Calculated properties

crystal	symmetry	case	functional	net moment [μB/atom]
chromium titanium zirconium nitride (CrTiZrN3)	Imm2	(010) face, 8.8 Å film	r2SCAN	0.40
magnesium manganese zinc chloride (MgMnZn2Cl8)	-	two-dimensional structure	HSE06	0.42